According to r2SCAN, an O atom (bonded to 2 In and 1 Ga; 2.92 Å from the defect) at interstitial H (charge -1; as H on metal; nearest metals In at 1.8 Å, Ga at 2.3 Å, Ga at 2.9 Å, In at 3.0 Å and Ga at 3.2 Å) in a-InGaO (In:Ga = 1:1) (remark: not checked against measurements; a learned potential made the glass; usually not the lowest form at this charge; without the cell's charged background, about 0.2 eV higher per unit of positive charge; with the core hole its sign may differ) has an initial-state O 1s binding-energy shift (relative to its element's mean in the defect-free film) of -0.57 eV and an initial-state O 1s binding-energy shift (relative to the same atom without the defect) of -0.44 eV.